crystal & case & theory & result \\
\hline
pre-reactive complex for the protonolysis reaction MoCl$_4$F + HF → MoCl$_3$F$_2$ + HCl in the gas phase & doublet & ωB97X-D3(BJ) & distance between the H and Cl atoms that become bonded in the reaction 2.44 angstrom; Mayer bond order of the new H–Cl bond made by the reaction 0.05 \\
pre-reactive complex for the protonolysis reaction Hf(OH)$_3$Cl + H$_2$O → Hf(OH)$_4$ + HCl in the gas phase & singlet & ωB97X-D3(BJ) & distance between the H and Cl atoms that become bonded in the reaction 2.66 angstrom; Mayer bond order of the new H–Cl bond made by the reaction 0.03 \\
post-reactive complex in the gas-phase reaction of AlCl3 with HBr to give AlBrCl2 and HCl & singlet & ωB97X-D3(BJ) & distance between the H and Cl atoms that become bonded in the reaction 1.29 angstrom; Mayer bond order of the new H–Cl bond made by the reaction 0.93 \\
Nb(OH)3Cl2···H2O precursor complex on the gas-phase protolysis pathway to Nb(OH)4Cl + HCl & singlet & ωB97X-D3(BJ) & distance between the H and Cl atoms that become bonded in the reaction 2.58 angstrom; Mayer bond order of the new H–Cl bond made by the reaction 0.03 \\
transition state for the gas-phase protolysis reaction ZrCl$_3$I + HI → ZrCl$_2$I$_2$ + HCl & singlet path & ωB97X-D3(BJ) & length of the forming H–Cl bond 1.61 angstrom; MBO(H···Cl) for the bond being formed 0.37 \\
the transition state of the gas-phase protolysis WCl5 + CH3C(O)OH → W(CH3C(O)O)Cl4 + HCl & doublet path & ωB97X-D3(BJ) & length of the forming H–Cl bond 1.29 angstrom; MBO(H···Cl) for the bond being formed 0.94 \\
transition state of the gas-phase silylation Ni(tmeda)Cl2 + SiHCl3 → Ni(SiCl3)(tmeda)Cl + HCl & triplet path; tmeda: tetramethylethylenediamine & ωB97X-V & length of the forming H–Cl bond 1.43 angstrom; MBO(H···Cl) for the bond being formed 0.58 \\
the transition state of the gas-phase protolysis Zr(CH3O)2Cl2 + CH3OH → Zr(CH3O)3Cl + HCl & singlet path & ωB97X-D3(BJ) & length of the forming H–Cl bond 1.36 angstrom; MBO(H···Cl) for the bond being formed 0.78 \\
the reactant complex of the gas-phase protolysis RhCl3 + CH3CH2OH → Rh(CH3CH2O)Cl2 + HCl & singlet & ωB97X-D3(BJ) & distance between the H and Cl atoms that become bonded in the reaction 2.52 angstrom; Mayer bond order of the new H–Cl bond made by the reaction 0.04 \\